the gas-phase insertion WH2Cp2 + SiF2 → WH(SiHF2)Cp2; ωB97X-D3(BJ); d(W-H) for the reacting bond of reactant 1 1.70 Å; first-reactant Mayer bond order for the W–H bond that undergoes reaction 0.90; atomic charge of W in the first reactant from Hirshfeld population analysis 0.17 e
the transition state of the gas-phase insertion WH2Cp2 + GeH2 → WH(GeH3)Cp2, singlet path; ωB97X-D3(BJ); length of the breaking W–H bond 2.16 Å; Mayer bond order (MBO) of the W–H bond being broken 0.29; length of the forming W–Ge bond 2.76 Å; W–Ge Mayer bond order (forming bond) 0.77; length of the forming Ge–H bond 1.65 Å; Ge–H Mayer bond order (forming bond) 0.66